First-principles data

At the r2SCAN with HSE06 band edges level, Se on the O site in anatase TiO₂ [I4₁/amd] (remark: an unsure finite-size correction; the host's gap is unsure) shows an ε(+2/+6) − Ev of 2.27 eV and an Ec − ε(+2/+6) of 1.36 eV.

According to DD-RSH-CAM, Gd on Zr's site in HfZrO4 [P-1] (an ordered alloy) (remark: this method missed its lab check; 4f levels left out) has an ε(−1/+1) − Ev of 1.56 eV and an Ec − ε(−1/+1) of 4.96 eV.

According to HSE06, Mo on Zr's site in ZrO2 [P42/nmc] (remark: less sure for a partly filled d or f shell; the host's gap may be too narrow) has an ε(+1/+2) − Ev of 2.78 eV, an Ec − ε(+1/+2) of 2.96 eV, an ε(0/+1) − Ev of 3.07 eV, an Ec − ε(0/+1) of 2.67 eV, an ε(−1/0) − Ev of 4.88 eV and an Ec − ε(−1/0) of 0.86 eV.

Experiment gives Si (Fd-3m) a defect level above the valence band of 0.35 eV (for Pt, donor, p-type). At the HSE06 level, a substitutional Pt dopant in diamond cubic Si (ground-state configuration in each charge state) (remark: the spin is unsure) shows an ε(0/+1) − Ev of 0.33 eV, a rate of change with pressure of ET − EV for the (+1/0) level of -5 meV/GPa and a linear pressure coefficient of E_CBM − ε(+1/0) of -13 meV/GPa.